MgNb2B6 (space group P6/mmm) by the RPA on formation and cohesion (on r²SCAN's orbitals) → RPA cohesive energy 6.01 eV atom⁻¹, RPA-calculated E_form -0.579 eV atom⁻¹
SnBeAg2S4 (space group I-4, #82), ion: Ag, by: vacancy, directions: 1 by r²SCAN+rVV10 (on a learned potential's structures, which DFT didn't relax again where its forces were small, with any size correction from that potential's own relaxations) → Ag vacancy migration barrier along the lowest-energy path 0.45 eV